Simulation summary

- Nb5Ge3 (No. 193), neutral Ge self-interstitial, 32-atom supercell, Ge-rich conditions: MACE-MPA-0 (machine-learned potential) defect formation energy -0.51 eV
- Ba2TaAs3 (Cmcm), (100) surface, 19.2 Å film: PBEsol surface energy 0.59 J/m²
- TiCoAl4, (010) film, about 10 Å thick (on the ordered crystal's own axes): MVS work function 4.34 eV
- (0001) Al3Cr surface (No. 194), 9.1 Å slab: LDA (remark: doubtful) work function 4.56 eV
- AuMgBa (No. 187), neutral Au on the Mg site, 24-atom supercell, referenced to the pure elements: PET-OMAD-S (machine-learned potential) defect formation energy -0.68 eV
- Rh4Zr4Sb3As (No. 215): GAM hole mass (harmonic mean over directions) 0.440 m_e, shear modulus (Hill average) 60.83 GPa, Young's modulus (Hill average) 157.1 GPa, highest zone-centre vibration of the computed cell 215.3 cm⁻¹, energy of mixing from ZrRhSb and ZrRhAs in the F-43m structure 12.90 meV/atom, Poisson's ratio (Hill average) 0.291
- PtSr2I (No. 11), neutral I monovacancy, calculated in a cell of 32 atoms: r2SCAN mean outward shift of the defect site's first shell of neighbours 0.003 Å, largest shift of a host atom 0.080 Å
- VHf3S4Se4 (No. 6): TM density of states within about 0.4 eV of the Fermi level 0.309 states/eV per atom, spin polarisation near the Fermi level 71.89 %, largest spin moment on one atom 1.253 μB
- Pt2AuAg8 (C2/m), (001) surface, 18.3 Å film: HSEsol work function 4.46 eV
- (110) Ru2MoHf3 surface (No. 123), 6.8 Å slab: MACE-MPA-0 (machine-learned potential) surface energy 2.18 J/m²
- ordered inverse spinel TiZn2O4, Ga incorporated on the Ti sublattice, substituted fraction x = 1/4: DSH (remark: doubtful: the run may have ended in a false, metastable or unconverged electronic or spin state) calculated widest gap near the Fermi level 3.646 eV, calculated gap between filled and empty levels 0.000 eV [experiment: undoped TiZn2O4 (cubic inverse spinel, Fd-3m): optical gap = 3.56 eV (direct Tauc plot, phase assigned within multiphase powder, diffuse reflectance Tauc plot)]
- Cu4CaCdSi2Te8 (Amm2): HSE06 calculated band gap 1.22 eV
- Ni7Ca3B2 (No. 12): r2SCAN lattice constant a 8.838 Å, lattice constant b 5.101 Å, lattice constant c 7.625 Å
- CrNb5 (No. 65), neutral H at an interstitial site, 24-atom supercell, Cr-rich conditions: HSE06 (remark: doubtful: it includes the strain energy of another functional's geometry) defect formation energy -0.62 eV
- GeSiO4 (Cmmm), Br substituting for O (next to 1 Ge and 2 Si), 1 in 16: PBEsol (remark: doubtful: the moment doesn't fit the electron count, so bands are partly filled on this k-mesh) net spin moment of the cell 0.569 μB, largest spin moment on one atom 0.151 μB
- Cu3AsS4 (No. 215), Ti incorporated on the Cu sublattice, substituted fraction x = 1/12: PBEsol substitution energy -2.22 eV